DFT (r2SCAN) run on GeIrF6 in P3 (remark: doubtful: the cells may differ in a second way, such as a distortion that only some of them made, so their differences needn't come from the stated change) finished: total-energy difference E − E(ordered R-3) = -68.95 meV/atom
MACE-MPA-0 (machine-learned potential) run on rhombohedral cadmium hafnate in R3, R3 order with 88% unlike pairs finished: total-energy difference E − E(ordered R-3) = 27.00 meV/atom